First-principles data

When CaBiS2Br (C2/m) (+3% biaxial strain in the (010) plane, other dimensions held) is calculated with GW (G0W0@PBE), the theoretical band gap E$_{g}$ is 3.0 eV.

We ran rev-vdW-DF2 on triclinic CuC$_{2}$NH$_{2}$Br (P-1) ((010)-plane biaxial strain: +1.2%) and found that its theoretical band gap E$_{g}$ is 0.8 eV.

When cubic ScNi$_{4}$Ga (F-43m) is calculated with HSE06, the theoretical band gap E$_{g}$ is 0.0 eV.

When rhombohedral InGaSSe (R3m) ((0001)-plane biaxial strain: -3%) is calculated with r²SCAN+D4, the theoretical band gap E$_{g}$ is 1.5 eV.

We ran r²SCAN on monoclinic CaMn$_{2}$As$_{2}$ (P2$_{1}$/m) and found that its theoretical band gap E$_{g}$ is 0.0 eV.

We ran LDA on monoclinic In$_{6}$Sb$_{3}$Te$_{2}$Se (C2/m) and found that its theoretical band gap E$_{g}$ is 0.0 eV.

We ran HSE06+D3(BJ) on triclinic Hg$_{3}$GeS$_{4}$ (P1) and found that its theoretical band gap E$_{g}$ is 2.4 eV.

We ran HSE06 on HfTiTe6 (Pm) and found that its theoretical band gap E$_{g}$ is 0.0 eV.

When orthorhombic YLuO$_{3}$ (Pnma) ((001)-plane biaxial strain: +4.5%) is calculated with HISS, the theoretical band gap E$_{g}$ is 6.5 eV.

We ran HSE06 on tetragonal AuCuHgSnS$_{4}$ (I-4) and found that its theoretical band gap E$_{g}$ is 0.4 eV.

When orthorhombic K$_{2}$Na$_{2}$TiTe$_{4}$ (C222) ((100)-plane biaxial strain: +1%) is calculated with HSE06, the theoretical band gap E$_{g}$ is 2.2 eV.

We ran r²SCAN on tetragonal Ag$_{4}$TiTe$_{4}$ (I-42m) ((110) plane strained biaxially by -4.5%, remaining dimensions unchanged) and found that its theoretical band gap E$_{g}$ is 1.0 eV.